DFT results

With PBEsol, we obtain for scheelite hafnium germanate a mean electronic relative permittivity of 4.756, a long-wavelength refractive index (mean over directions) of 2.181 and a birefringence (extraordinary less ordinary index) of -0.065. With r2SCAN, we obtain for CaRbAt₃ (P6₃/mmc, no. 194) (on the lattice of CsCaAt3) a mean electronic relative permittivity of 3.458, a long-wavelength refractive index (mean over directions) of 1.859 and a birefringence (extraordinary less ordinary index) of 0.007. Calculations on CdHfO3 (R-3) with r²SCAN+D3(BJ)-ATM yield a mean electronic relative permittivity of 4.292, a long-wavelength refractive index (mean over directions) of 2.072 and a birefringence (extraordinary less ordinary index) of -0.082. With r²SCAN+D3(BJ), we obtain for VCsOBrCl₃ (P1, no. 1) (+1% biaxial strain in the (100) plane) (remark: doubtful) a mean electronic relative permittivity of 3.228 and a long-wavelength refractive index (mean over directions) of 1.797.